{"formula": "β-silicon nitride", "sg": "#176", "case": "initial structure: P63", "xc": "MS2", "energy relative to the P63/m structure [meV/atom]": 0.00}
{"formula": "β-Sn3N4", "sg": "P63/m", "case": "started as P63", "xc": "r2SCAN+D3(BJ)+SOC", "energy relative to the P63/m structure [meV/atom]": 0.00}
{"formula": "gamma-germanium nitride", "xc": "PET-MAD-S 1.6+D3(BJ) (machine-learned potential)", "energy relative to the P63/m structure [meV/atom]": 85.79}
{"formula": "Ge₃As₄", "sg": "#220", "xc": "SevenNet-0 (machine-learned potential)", "energy relative to the P63/m structure [meV/atom]": -73.54}